Calculated properties

* Cs2ZnSbH (P21/m): GGA-PBEsol Debye temperature Θ_D from the average sound velocity 130.3 K
* SrZnOTe (P63mc): GGA-PBEsol Debye temperature Θ_D from the average sound velocity 256.6 K
* Na5Cl4Br (C2/m): GGA-PBEsol Debye temperature Θ_D from the average sound velocity 283.5 K
* VPt4Pd2 (C2/m): GGA-PBEsol Debye temperature Θ_D from the average sound velocity 327.2 K
* Au2InSn (Pmmn): GGA-PBEsol Debye temperature Θ_D from the average sound velocity 163.4 K
* Ta2WGe6 (C222): GGA-PBEsol Debye temperature Θ_D from the average sound velocity 422.5 K
* HfZrIrW3 (R3m): MACE-MPA-0 (machine-learned potential) Debye temperature Θ_D from the average sound velocity 305.2 K
* Cs4K4Te3Se (I4mm): r²SCAN Debye temperature Θ_D from the average sound velocity 117.2 K
* LiBaSr3B3N6 (R-3m): PET-OMAD-S (machine-learned potential) Debye temperature Θ_D from the average sound velocity 469.2 K
* YSn (P21/m): HSE06 Debye temperature Θ_D from the average sound velocity 271.6 K
* Sc4N2O3 (C2/m): MACE-MPA-0+D3(BJ) (machine-learned potential) Debye temperature Θ_D from the average sound velocity 674.0 K
* Y6Sb5Se (C2/m): GGA-PBEsol Debye temperature Θ_D from the average sound velocity 281.7 K
* Mg3SSe2 (Cc): GGA-PBEsol Debye temperature Θ_D from the average sound velocity 269.1 K
* ScMoO2 (R-3m): GGA-PBEsol Debye temperature Θ_D from the average sound velocity 554.2 K
* MgY2Cd4 (C2/m): r²SCAN Debye temperature Θ_D from the average sound velocity 218.7 K
* Hf2TiN2 (C2/m): r²SCAN Debye temperature Θ_D from the average sound velocity 486.9 K
* RuCo2Rh3Al6 (Pmm2): r²SCAN Debye temperature Θ_D from the average sound velocity 587.5 K
* TaW2Al (Immm): GGA-PBEsol Debye temperature Θ_D from the average sound velocity 248.2 K
* Ga3Al2As3Sb2 (Cm): PET-MAD-S 1.6 (machine-learned potential) Debye temperature Θ_D from the average sound velocity 309.5 K
* YAuSi (Pnma): GGA-PBEsol Debye temperature Θ_D from the average sound velocity 308.6 K
* Sc8Hf2Zr (P-1): GGA-PBEsol (remark: doubtful: it relaxed to a cell whose proportions differ from the given one's by over 8%) Debye temperature Θ_D from the average sound velocity 289.5 K
* Au2C3Se3 (P-1): PET-OMAD-S (machine-learned potential) Debye temperature Θ_D from the average sound velocity 156.5 K
* MgTaRh2 (I4/mmm): GGA-PBEsol Debye temperature Θ_D from the average sound velocity 357.0 K
* Sc3Ti3FeBiSb (P-6): PET-OMat-S (machine-learned potential) Debye temperature Θ_D from the average sound velocity 314.7 K
* BaCuBiTe3 (P21/m): GGA-PBEsol Debye temperature Θ_D from the average sound velocity 171.6 K
* Ba2SeH2 (P-3m1): BLYP Debye temperature Θ_D from the average sound velocity 229.7 K
* In6P2As3Sb (Pmm2): r²SCAN Debye temperature Θ_D from the average sound velocity 254.2 K
* Li2NbVSe4 (P-6m2): GGA-PBEsol Debye temperature Θ_D from the average sound velocity 379.1 K
* TiBi2 (Fddd): GGA-PBEsol Debye temperature Θ_D from the average sound velocity 228.4 K
* MgAgO2 (Cmmm): GGA-PBEsol Debye temperature Θ_D from the average sound velocity 428.0 K
* Ag4Ni5 (C2/m): EAM (force field) Debye temperature Θ_D from the average sound velocity 259.6 K
* HfZrMoO6 (Cm): MACE-MPA-0+D3(BJ) (machine-learned potential) Debye temperature Θ_D from the average sound velocity 509.4 K